amorphous In-Ga oxide (In:Ga = 2:1), Ga atom (with a share of the trapped electrons; neighbours O at 1.87, 1.95 and 1.97 Å; nearest metal In at 2.65 Å; 1.81 Å from the defect) at an O vacancy holding one H (charge -1; as H on metal; the missing O was bonded to 2 In and 1 Ga; nearest metals In at 1.6 Å, Ga at 1.8 Å, In at 2.2 Å, In at 3.5 Å and In at 3.5 Å) | LAK ΔSCF on r2SCAN geometries (remark: not checked against measurements; a learned potential made the glass; it may ionize in a larger cell; metals trap two of the electrons, and in HSE06 such forms are almost never as stable as charge +1; without the cell's charged background, about 0.2 eV higher per unit of positive charge) | core-level Ga 2p binding-energy shift (relative to its element's mean in the defect-free film): -0.51 eV
amorphous In-Ga oxide (In:Ga = 1:5), Ga atom (with a share of the trapped electrons; neighbours O at 1.85, 1.92 and 1.94 Å; nearest metal Ga at 2.47 Å; 3.11 Å from the defect) at interstitial H (charge -1; as a hydroxyl; nearest metals Ga at 2.6 Å, In at 2.7 Å, Ga at 2.8 Å, Ga at 3.1 Å and Ga at 3.2 Å) | r2SCAN ΔSCF (remark: not checked against measurements; a learned potential made the glass; metals trap two of the electrons, and in HSE06 such forms are almost never as stable as charge +1; includes a lasting rearrangement of the glass; without the cell's charged background, about 0.2 eV higher per unit of positive charge) | core-level Ga 2p binding-energy shift (relative to its element's mean in the defect-free film): -0.42 eV
In-Ga-Zn oxide (amorphous, 1:1:2 metal atomic ratio), Ga atom (with a share of the trapped electrons; neighbours O at 1.88, 1.89 and 1.90 Å; nearest metal In at 2.67 Å; 1.61 Å from the defect) at an O vacancy (charge 0; the missing O was bonded to 1 In, 1 Ga and 2 Zn; nearest metals Ga at 1.6 Å, In at 1.6 Å, Zn at 2.7 Å, Zn at 2.9 Å and Ga at 3.1 Å) | HSE06 ΔSCF on r2SCAN geometries (remark: not checked against measurements; a learned potential made the glass) | core-level Ga 2p binding-energy shift (relative to its element's mean in the defect-free film): -0.42 eV
In-Ga-Zn oxide (amorphous, 2:1:1 metal atomic ratio), Ga atom (neighbours O at 1.83, 1.87 and 1.95 Å; H at 1.53 Å; nearest metal Zn at 2.78 Å; 1.53 Å from the defect) at an O vacancy with one H 3.1 Å away (charge -1; as H on metal; the missing O was bonded to 1 Ga and 2 Zn; the metals nearest to the vacant site are Zn at 1.6 Å, Ga at 1.6 Å, Zn at 2.2 Å, Zn at 2.6 Å and In at 3.3 Å) | LAK ΔSCF on r2SCAN geometries (remark: not checked against measurements; a learned potential made the glass; the structure isn't a minimum in HSE06; it may ionize in a larger cell; metals trap two of the electrons, and in HSE06 such forms are almost never as stable as charge +1; without the cell's charged background, about 0.2 eV higher per unit of positive charge) | core-level Ga 2p binding-energy shift (relative to its element's mean in the defect-free film): 0.20 eV
In-Ga-Zn oxide (amorphous, 3:2:1 metal atomic ratio), Ga atom (neighbours O at 1.83, 1.91, 1.94 and 2.23 Å; H at 1.63 Å; nearest metal In at 2.84 Å; 1.63 Å from the defect) at an O vacancy holding one H (charge -1; as H on metal; the missing O was bonded to 2 In, 1 Ga and 1 Zn; nearest metals Ga at 1.9 Å, Zn at 2.1 Å, In at 2.2 Å, In at 2.4 Å and In at 3.6 Å) | HSE06 ΔSCF on r2SCAN geometries (remark: not checked against measurements; a learned potential made the glass; it may ionize in a larger cell; metals trap two of the electrons, and in HSE06 such forms are almost never as stable as charge +1; without the cell's charged background, about 0.2 eV higher per unit of positive charge) | core-level Ga 2p binding-energy shift (relative to its element's mean in the defect-free film): -0.28 eV
In-Ga-Zn oxide (amorphous, 2:3:1 metal atomic ratio), Ga atom (with a share of the trapped electrons; neighbours O at 1.90, 1.96 and 2.01 Å; nearest metal Ga at 2.62 Å; 1.43 Å from the defect) at an O vacancy with one H 2.9 Å away (charge -1; as H on metal; the missing O was bonded to 1 In and 2 Ga; the metals nearest to the vacant site are Ga at 1.4 Å, Ga at 1.6 Å, In at 2.2 Å, Ga at 2.8 Å and Ga at 3.5 Å) | HSE06 ΔSCF on r2SCAN geometries (remark: not checked against measurements; a learned potential made the glass; metals trap two of the electrons, and in HSE06 such forms are almost never as stable as charge +1; without the cell's charged background, about 0.2 eV higher per unit of positive charge) | core-level Ga 2p binding-energy shift (relative to its element's mean in the defect-free film): -0.18 eV
In-Ga-Zn oxide (amorphous, 1:4:1 metal atomic ratio), Ga atom (neighbours O at 1.83, 1.83, 1.86 and 1.97 Å; nearest metal Zn at 3.08 Å; 2.37 Å from the defect) at interstitial H (charge +1; as a hydroxyl; nearest metals Ga at 2.4 Å, Ga at 2.4 Å, Ga at 2.7 Å, In at 3.1 Å and Ga at 3.1 Å) | HSE06 ΔSCF on r2SCAN geometries (remark: not checked against measurements; a learned potential made the glass; without the cell's charged background, about 0.2 eV higher per unit of positive charge) | core-level Ga 2p binding-energy shift (relative to its element's mean in the defect-free film): 0.40 eV
am-Ga2O3, Ga atom (neighbours O at 1.77, 1.84, 1.89 and 1.93 Å; nearest metal Ga at 3.11 Å; 2.41 Å from the defect) at interstitial H (charge +1; as a hydroxyl; nearest metals Ga at 2.4 Å, Ga at 2.5 Å, Ga at 2.7 Å, Ga at 3.0 Å and Ga at 3.5 Å) | r2SCAN ΔSCF (remark: not checked against measurements; a learned potential made the glass; includes a lasting rearrangement of the glass; without the cell's charged background, about 0.2 eV higher per unit of positive charge) | core-level Ga 2p binding-energy shift (relative to its element's mean in the defect-free film): -0.30 eV
Ga-Zn-O in the amorphous phase (Ga:Zn at. ratio 5:1), Ga atom (with a share of the trapped electrons; neighbours O at 1.86, 1.88 and 1.90 Å; nearest metal Ga at 2.43 Å; 1.55 Å from the defect) at an O vacancy holding one H (charge -1; as H on metal; the missing O was bonded to 3 Ga; nearest metals Ga at 1.5 Å, Ga at 1.5 Å, Ga at 1.8 Å, Ga at 3.3 Å and Ga at 3.5 Å) | LAK ΔSCF on r2SCAN geometries (remark: not checked against measurements; a learned potential made the glass; metals trap two of the electrons; without the cell's charged background, about 0.2 eV higher per unit of positive charge) | core-level Ga 2p binding-energy shift (relative to its element's mean in the defect-free film): -0.34 eV
amorphous In-Ga-Zn oxide (In:Ga:Zn = 1:2:1), Ga atom (with a share of the trapped electrons; neighbours O at 1.88, 1.92 and 1.98 Å; nearest metal Ga at 2.47 Å; 1.63 Å from the defect) at an O vacancy (charge 0; the missing O was bonded to 1 In and 2 Ga; nearest metals Ga at 1.6 Å, Ga at 1.6 Å, In at 2.9 Å, Ga at 3.1 Å and Zn at 3.1 Å) | HSE06 ΔSCF on r2SCAN geometries (remark: not checked against measurements; a learned potential made the glass) | core-level Ga 2p binding-energy shift (relative to its element's mean in the defect-free film): -0.50 eV
am-InGaZnO4, Ga atom (with a share of the trapped electrons; neighbours O at 1.92, 1.93 and 1.97 Å; nearest metal Zn at 2.63 Å; 1.55 Å from the defect) at an O vacancy holding one H (charge -1; as H on metal; the missing O was bonded to 1 In, 2 Ga and 1 Zn; nearest metals Ga at 1.5 Å, Zn at 1.7 Å, In at 2.4 Å, Ga at 2.5 Å and Ga at 2.9 Å) | r2SCAN ΔSCF (remark: not checked against measurements; a learned potential made the glass; it may ionize in a larger cell; metals trap two of the electrons, and in HSE06 such forms are almost never as stable as charge +1; without the cell's charged background, about 0.2 eV higher per unit of positive charge) | core-level Ga 2p binding-energy shift (relative to its element's mean in the defect-free film): -0.48 eV
In-Ga-O in the amorphous phase (In:Ga at. ratio 1:1), Ga atom (neighbours O at 1.83, 1.87, 1.87 and 2.29 Å; H at 1.73 Å; nearest metal Ga at 3.09 Å; 1.73 Å from the defect) at an O vacancy holding two H (charge +2; as one H on metal and a hydroxyl; the missing O was bonded to 3 Ga; nearest metals Ga at 1.9 Å, Ga at 2.0 Å, Ga at 2.4 Å, In at 3.3 Å and Ga at 3.3 Å) | r2SCAN ΔSCF (remark: not checked against measurements; a learned potential made the glass; without the cell's charged background, about 0.2 eV higher per unit of positive charge) | core-level Ga 2p binding-energy shift (relative to its element's mean in the defect-free film): 0.66 eV